Calculated properties

Ta2Ni2Ga (space group Cmmm) by DFT (PBEsol) => bulk modulus 206 GPa